Computed values

- Sn4Si3C (No. 156), +2.25% biaxial strain in the (0001) plane: GFN1-xTB (tight binding) lowest Γ-point phonon frequency excluding acoustic modes (imaginary reported as negative) 14.31 1/cm
- ordered Cd0.25Zn0.75O (No. 115): r²SCAN lowest Γ-point phonon frequency excluding acoustic modes (imaginary reported as negative) 64.32 1/cm, lattice thermal conductivity (κxx + κyy + κzz)/3 at room temperature 15.62 W m-1 K-1, lattice contribution to the thermal conductivity normal to the c axis at room temperature 19.12 W m-1 K-1, mean phonon thermal conductivity κph at room temperature, excluding phonon-isotope scattering 16.62 W m-1 K-1
- BaSbAsO6 (No. 149): GGA-PBEsol lowest Γ-point phonon frequency excluding acoustic modes (imaginary reported as negative) 93.09 1/cm, average ε∞ 3.583, lattice thermal conductivity (κxx + κyy + κzz)/3 at room temperature 6.775 W m-1 K-1, lattice contribution to the thermal conductivity normal to the c axis at room temperature 8.190 W m-1 K-1, lattice contribution to the c-axis thermal conductivity at room temperature 3.945 W m-1 K-1, mean phonon thermal conductivity κph at room temperature, excluding phonon-isotope scattering 6.810 W m-1 K-1
- MoCo2 (No. 63), at 5 GPa: GGA-PBEsol lowest Γ-point phonon frequency excluding acoustic modes (imaginary reported as negative) 131.1 1/cm
- BeZn3S2Se2 (Pm): r²SCAN lowest Γ-point phonon frequency excluding acoustic modes (imaginary reported as negative) 58.37 1/cm
- trigonal Se (No. 152), +1.12% shear strain between [0001] and [1-100]: r2SCAN+D3(BJ) lowest Γ-point phonon frequency excluding acoustic modes (imaginary reported as negative) 107.0 1/cm
- CaAg2SnSe4 (No. 82): r²SCAN lowest Γ-point phonon frequency excluding acoustic modes (imaginary reported as negative) 19.02 1/cm, lattice thermal conductivity (κxx + κyy + κzz)/3 at room temperature 0.360 W m-1 K-1, lattice contribution to the c-axis thermal conductivity at room temperature 0.366 W m-1 K-1, mean phonon thermal conductivity κph at room temperature, excluding phonon-isotope scattering 0.361 W m-1 K-1
- RuCoAl (No. 63), -1.6% biaxial strain in the (001) plane: PET-OMat-S (machine-learned potential) lowest Γ-point phonon frequency excluding acoustic modes (imaginary reported as negative) 22.09 1/cm
- AlTe (R-3m): rVV10 lowest Γ-point phonon frequency excluding acoustic modes (imaginary reported as negative) 49.36 1/cm, lattice thermal conductivity (κxx + κyy + κzz)/3 at room temperature 10.01 W m-1 K-1, lattice contribution to the thermal conductivity normal to the c axis at room temperature 14.17 W m-1 K-1, lattice contribution to the c-axis thermal conductivity at room temperature 1.701 W m-1 K-1, mean phonon thermal conductivity κph at room temperature, excluding phonon-isotope scattering 10.81 W m-1 K-1
- LiAgIn2S4 (I-4), on the lattice of LiAgGa2S4: GGA-PBEsol lowest Γ-point phonon frequency excluding acoustic modes (imaginary reported as negative) 11.62 1/cm, average ε∞ 6.486, polarization-averaged long-wavelength refractive index 2.547, signed birefringence (nε − nω) -0.042
- HfSiO4 (I41/amd), +2% biaxial strain in the (110) plane: SevenNet-l3i5 (machine-learned potential) lowest Γ-point phonon frequency excluding acoustic modes (imaginary reported as negative) 127.8 1/cm
- Nb3Ru (No. 225): r²SCAN lowest Γ-point phonon frequency excluding acoustic modes (imaginary reported as negative) 193.9 1/cm
- TaSi4C4Sn (No. 156): HSE lowest Γ-point phonon frequency excluding acoustic modes (imaginary reported as negative) 37.78 1/cm
- Ba2MnTeO6 (No. 225), +1.5% biaxial strain in the (001) plane: MACE-MPA-0 (machine-learned potential) (remark: not the ground state) lowest Γ-point phonon frequency excluding acoustic modes (imaginary reported as negative) 87.85 1/cm
- CsCl2 (No. 12): GGA-PBEsol lowest Γ-point phonon frequency excluding acoustic modes (imaginary reported as negative) 20.26 1/cm, average ε∞ 3.216, polarization-averaged long-wavelength refractive index 1.793
- In2Al2SbAs3 (No. 8): DFT-LDA lowest Γ-point phonon frequency excluding acoustic modes (imaginary reported as negative) 44.16 1/cm
- Au4Cu (No. 139): EAM (force field) lowest Γ-point phonon frequency excluding acoustic modes (imaginary reported as negative) 51.62 1/cm
- Al2SSe2 (No. 9), +1% biaxial strain in the (010) plane: GGA-PBEsol lowest Γ-point phonon frequency excluding acoustic modes (imaginary reported as negative) 65.71 1/cm, average ε∞ 5.750, polarization-averaged long-wavelength refractive index 2.398
- LaYCN2O2 (No. 156), at 15 GPa: r²SCAN lowest Γ-point phonon frequency excluding acoustic modes (imaginary reported as negative) 97.44 1/cm
- Zr5Ru (Cmmm): PET-OMat-S (machine-learned potential) lowest Γ-point phonon frequency excluding acoustic modes (imaginary reported as negative) 77.88 1/cm
- ordered Cd0.875Zn0.125Te (No. 156): GGA-PBEsol lowest Γ-point phonon frequency excluding acoustic modes (imaginary reported as negative) 14.74 1/cm
- NaAlI4 (I-4): SG4 (remark: doubtful: it relaxed to a cell whose proportions differ from the given one's by over 8%) lowest Γ-point phonon frequency excluding acoustic modes (imaginary reported as negative) 14.21 1/cm
- Cd2Sn2NAs3 (No. 5): PET-OMat-S+D3(BJ) (machine-learned potential) lowest Γ-point phonon frequency excluding acoustic modes (imaginary reported as negative) 41.81 1/cm
- CdI2-type VTe2, -1.5% biaxial strain in the (0001) plane: DFT-LDA (remark: doubtful) lowest Γ-point phonon frequency excluding acoustic modes (imaginary reported as negative) 110.6 1/cm
- Hf4ZnAlN2 (No. 187): SevenNet-0 (machine-learned potential) lowest Γ-point phonon frequency excluding acoustic modes (imaginary reported as negative) 38.86 1/cm
- In3AlN3Sb (No. 156): r²SCAN lowest Γ-point phonon frequency excluding acoustic modes (imaginary reported as negative) 44.57 1/cm
- Mg2Zn2S3Te (No. 160), +0.75% biaxial strain in the (0001) plane: HSE lowest Γ-point phonon frequency excluding acoustic modes (imaginary reported as negative) 35.99 1/cm
- WAgGa (P4/nmm): PET-MAD-S 1.6 (machine-learned potential) lowest Γ-point phonon frequency excluding acoustic modes (imaginary reported as negative) 62.35 1/cm
- trirutile-type MgBi2O6, +2% uniaxial strain along [001]: PET-OMat-S+D3(BJ) (machine-learned potential) lowest Γ-point phonon frequency excluding acoustic modes (imaginary reported as negative) -69.00 1/cm
- Ti3CuAl2 (No. 123): MACE-MPA-0 (machine-learned potential) lowest Γ-point phonon frequency excluding acoustic modes (imaginary reported as negative) 115.3 1/cm
- Hf2OSe (No. 160): MACE-MPA-0 (machine-learned potential) lowest Γ-point phonon frequency excluding acoustic modes (imaginary reported as negative) 86.34 1/cm
- ordered ZrS1.5Te0.5 (No. 156): r2SCAN+rVV10 lowest Γ-point phonon frequency excluding acoustic modes (imaginary reported as negative) 26.28 1/cm